First-principles data

InGaO3 (Pna21) by DFT-LDA → net magnetization 0.00 μ_B/atom
AgCaBaIO6 (Pc, no. 7) by HSE06 hybrid DFT → net magnetization 0.00 μ_B/atom
CuScTi11O24 (P21/m) by r²SCAN+U → net magnetization 0.00 μ_B/atom
Cu2LiAsS4 (I-42m, no. 121) by HSE06 hybrid DFT → net magnetization 0.00 μ_B/atom
samarium scandium silicide Sm2ScSi2 (P4/mbm, no. 127) by r2SCAN meta-GGA (remark: 4f moments left out) → net magnetization 0.11 μ_B/atom
cesium barium iridium oxide CsBa7Ir12O38 (R3, no. 146) by r2SCAN meta-GGA → net magnetization 0.00 μ_B/atom
titanium sulfide Ti15S28 (P-1, no. 2) by r²SCAN+rVV10 → net magnetization 0.00 μ_B/atom
sodium tin nitride NaSnN (R3m, no. 160) by r²SCAN+rVV10 → net magnetization 0.00 μ_B/atom
platinum gallium germanide Pt2GaGe (P21/m, no. 11) by r2SCAN meta-GGA → net magnetization 0.00 μ_B/atom
Ni2Sr3GeSi3O15 (Cc, no. 9) by r2SCAN meta-GGA → net magnetization 0.05 μ_B/atom
Cu2Mg2(SO4)3 (Pbcn) by r2SCAN meta-GGA → net magnetization 0.00 μ_B/atom
barium beryllium oxide Ba3BeO4 (R-3c, no. 167) by r²SCAN+rVV10 → net magnetization 0.00 μ_B/atom
trichlorosulfonium tetrachloroaluminate (Pc, no. 7) by r²SCAN+rVV10 → net magnetization 0.00 μ_B/atom
Cd2Si2SbAs3 (Pc, no. 7) by r²SCAN+rVV10 → net magnetization 0.00 μ_B/atom
HeSc2Hf3N6 (C2/m) by r2SCAN meta-GGA → net magnetization 0.00 μ_B/atom
dysprosium aluminum silicide DyAl2Si2 (P-3m1, no. 164) by r²SCAN+rVV10 (remark: 4f moments left out) → net magnetization 0.00 μ_B/atom
chromium zirconium telluride Cr2ZrTe4 (P-3m1, no. 164) by r²SCAN+rVV10 → net magnetization 0.90 μ_B/atom
Cu2SiSe3 (Imm2, no. 44) by HSE06 hybrid DFT → net magnetization 0.00 μ_B/atom
lutetium gallium arsenide LuGaAs2 (P3m1, no. 156) by r²SCAN+rVV10 → net magnetization 0.00 μ_B/atom
MoHf22MgO24N16 (Pmm2, no. 25) by r²SCANh → net magnetization 0.00 μ_B/atom
Ac2GdKO4I2 (P4/mmm, no. 123) by r²SCAN+rVV10 (remark: the magnetic order is undecided) → net magnetization 0.70 μ_B/atom
calcium lead tin oxide Ca3PbSn4O12 (Pm, no. 6) by r2SCAN meta-GGA → net magnetization 0.00 μ_B/atom
Ni4NaK3Si4O14 (P312, no. 149) by r²SCAN+U → net magnetization 0.00 μ_B/atom
Ho-Th-Ir-Al compound Ho5Th3Ir2Al2 (F-43m, no. 216) by r2SCAN meta-GGA (remark: 4f moments left out) → net magnetization 0.00 μ_B/atom
CIPS (CuInP2S6) (Cc) by r2SCAN meta-GGA → net magnetization 0.00 μ_B/atom
CaGa2AlAs3 (R3m) by r²SCAN+rVV10 → net magnetization 0.00 μ_B/atom
CuBSeS (Pna21) by r2SCAN meta-GGA → net magnetization 0.00 μ_B/atom
Zn2Ba8Li6NF23 (I4/mmm, no. 139) by r2SCAN meta-GGA → net magnetization 0.00 μ_B/atom
Rh15B16IO48 (P-1, no. 2) by B3LYP → net magnetization 0.00 μ_B/atom
Ti2B2O7 (C2/c, no. 15) by r2SCAN meta-GGA → net magnetization 0.00 μ_B/atom
1T-titanium disulphide (P-3m1, no. 164) by r²SCAN+rVV10 → net magnetization 0.00 μ_B/atom
thallium lanthanum molybdenum oxide TlLaMo2O8 (I-4, no. 82) by HSE06 hybrid DFT → net magnetization 0.00 μ_B/atom